Calculated properties

| Crystal | Space group | Functional | Result |
|---|---|---|---|
| hexagonal samarium nickel phosphide SmNiP | P6₃/mmc | r2SCAN meta-GGA | unscreened Drude plasma energy 3.31 eV; unscreened plasma energy (minimum over polarisation directions) 2.44 eV; lowest bulk plasmon energy 16.51 eV; absorptance averaged over the solar spectrum in the opaque limit 54 %; luminous transmittance of a 10 nm thick film 45 %; width of the photon-energy range with hyperbolic dispersion 0.05 eV |
| Hf2Rh | I4/mmm | r2SCAN meta-GGA | unscreened Drude plasma energy 4.43 eV; unscreened plasma energy (minimum over polarisation directions) 3.95 eV; lowest bulk plasmon energy 9.69 eV; absorptance averaged over the solar spectrum in the opaque limit 43 %; luminous transmittance of a 10 nm thick film 18 %; width of the photon-energy range with hyperbolic dispersion 0.00 eV |
| hexagonal hafnium cobalt phosphide Hf₆CoP₂ | P6̄2m | r2SCAN meta-GGA | unscreened Drude plasma energy 3.55 eV; unscreened plasma energy (minimum over polarisation directions) 2.12 eV; lowest bulk plasmon energy 19.21 eV; −ε1/ε2 at 633 nm 0.03; absorptance averaged over the solar spectrum in the opaque limit 44 %; luminous transmittance of a 10 nm thick film 23 % |
| tetragonal Co-Ni-Zn compound CoNiZn₂ | P4/mmm | r2SCAN meta-GGA | unscreened Drude plasma energy 5.72 eV; unscreened plasma energy (minimum over polarisation directions) 5.27 eV; lowest bulk plasmon energy 14.92 eV; −ε1/ε2 at 633 nm 0.23; absorptance averaged over the solar spectrum in the opaque limit 40 %; luminous transmittance of a 10 nm thick film 31 % |
| ScPd7Ge2 | I4/mmm | r2SCAN meta-GGA | unscreened Drude plasma energy 3.97 eV; unscreened plasma energy (minimum over polarisation directions) 3.85 eV; absorptance averaged over the solar spectrum in the opaque limit 43 %; luminous transmittance of a 10 nm thick film 17 %; width of the photon-energy range with hyperbolic dispersion 0.00 eV; mean imaginary part of the interband dielectric function from 800 to 2500 nm 28 |
| TaFeRuPt | Pmmm | r2SCAN meta-GGA | unscreened Drude plasma energy 4.71 eV; unscreened plasma energy (minimum over polarisation directions) 4.51 eV; lowest bulk plasmon energy 14.00 eV; absorptance averaged over the solar spectrum in the opaque limit 42 %; luminous transmittance of a 10 nm thick film 11 %; width of the photon-energy range with hyperbolic dispersion 0.00 eV |
| orthorhombic Ca-Ni-In compound CaNiIn | Pnma | r2SCAN meta-GGA | unscreened Drude plasma energy 3.55 eV; unscreened plasma energy (minimum over polarisation directions) 3.38 eV; lowest bulk plasmon energy 11.58 eV; −ε1/ε2 at 633 nm 0.19; absorptance averaged over the solar spectrum in the opaque limit 40 %; luminous transmittance of a 10 nm thick film 33 % |
| Ta3CuAl2C | Fd-3m | r2SCAN meta-GGA | unscreened Drude plasma energy 2.15 eV; lowest bulk plasmon energy 20.13 eV; −ε1/ε2 at 633 nm 0.04; absorptance averaged over the solar spectrum in the opaque limit 44 %; luminous transmittance of a 10 nm thick film 25 %; mean imaginary part of the interband dielectric function from 800 to 2500 nm 40 |
| BaYPdSe3 | P21/m | r²SCAN+rVV10 | unscreened Drude plasma energy 1.52 eV; unscreened plasma energy (minimum over polarisation directions) 0.34 eV; lowest bulk plasmon energy 1.00 eV; above-plasmon transparency window width 0.28 eV; absorptance averaged over the solar spectrum in the opaque limit 75 %; luminous transmittance of a 10 nm thick film 68 % |
| CrFe2PtN | P4/mmm | r2SCAN meta-GGA | unscreened Drude plasma energy 3.38 eV; unscreened plasma energy (minimum over polarisation directions) 2.97 eV; lowest bulk plasmon energy 20.70 eV; −ε1/ε2 at 633 nm 0.24; absorptance averaged over the solar spectrum in the opaque limit 41 %; luminous transmittance of a 10 nm thick film 24 % |
| monoclinic Hf-Pd-Zn compound HfPdZn₁₁ | C2/m | r2SCAN meta-GGA | unscreened Drude plasma energy 5.17 eV; unscreened plasma energy (minimum over polarisation directions) 4.59 eV; lowest bulk plasmon energy 12.97 eV; −ε1/ε2 at 633 nm 0.17; absorptance averaged over the solar spectrum in the opaque limit 35 %; luminous transmittance of a 10 nm thick film 22 % |
| cubic U-Co-Sn compound UCo₄Sn | F4̄3m | r2SCAN meta-GGA | unscreened Drude plasma energy 1.21 eV; lowest bulk plasmon energy 16.01 eV; −ε1/ε2 at 633 nm 0.03; absorptance averaged over the solar spectrum in the opaque limit 41 %; luminous transmittance of a 10 nm thick film 17 %; mean imaginary part of the interband dielectric function from 800 to 2500 nm 42 |